Calculated properties

r2SCAN+SOC predicts that Sb substituting for Ti (site 3 of 3) in Ti5Al2C3 (R-3m) (1 in 20) has a density of states within about 0.4 eV of the Fermi level of 0.351 states/eV per atom.

HSE06 gives V_Nb (q = 0) (site 1 of 4) in triclinic Ti2Nb4CN5 (P1, No. 1) (36 atoms/cell) a density of states within about 0.4 eV of the Fermi level of 0.270 states/eV per atom.

r2SCAN gives PtPd3Cu3 (R-3) a density of states within about 0.4 eV of the Fermi level of 0.866 states/eV per atom.

LDA predicts that monoclinic Y3Mn2Ni7 (C2/m, No. 12) has a density of states within about 0.4 eV of the Fermi level of 0.929 states/eV per atom, a spin polarisation near the Fermi level of -14.01 % and a largest spin moment on one atom of 2.925 μB.

N12 predicts that O_i (q = 0) in tetragonal CaMnRhP2 (I-4m2, No. 119) (25 atoms/cell) has a density of states within about 0.4 eV of the Fermi level of 0.471 states/eV per atom.

PBEsol predicts that Cr_i (q = 0) in cubic FrCrN2 (Fd-3m, No. 227) (32 atoms/cell) has a density of states within about 0.4 eV of the Fermi level of 0.436 states/eV per atom, a spin polarisation near the Fermi level of -1.05 %, a net spin moment of the cell of 2.697 μB and a largest spin moment on one atom of 2.238 μB.

mBEEF gives Bi_Mo (site 1 of 3) in triclinic Mo3VS3Te5 (P1, No. 1) (1 out of 6) a density of states within about 0.4 eV of the Fermi level of 0.471 states/eV per atom.

rev-vdW-DF2 predicts that Nb_As (q = 0) in monoclinic Nb5SiAs2 (C2/c, No. 15) (32 atoms/cell) has a density of states within about 0.4 eV of the Fermi level of 0.586 states/eV per atom.

PBEsol gives Ne_i (q = 0) in hexagonal Hf3Ti2In3 (P63/mcm, No. 193) (32 atoms/cell) a density of states within about 0.4 eV of the Fermi level of 1.058 states/eV per atom.

LDA predicts that Mn_Ni (q = 0) in hexagonal Mg2MnNi3 (P63/mmc, No. 194) (36 atoms/cell) has a density of states within about 0.4 eV of the Fermi level of 0.686 states/eV per atom, a spin polarisation near the Fermi level of 4.60 %, a net spin moment of the cell of 25.91 μB and a largest spin moment on one atom of 3.352 μB.

HSE06 predicts that B_C in hexagonal V4AlC2P (P-6m2, No. 187) (1 out of 8) has a density of states within about 0.4 eV of the Fermi level of 0.295 states/eV per atom.

PBEsol predicts that V_Br (q = 0) in monoclinic Tl2WCl4Br2 (C2/m, No. 12) (36 atoms/cell) has a density of states within about 0.4 eV of the Fermi level of 0.796 states/eV per atom.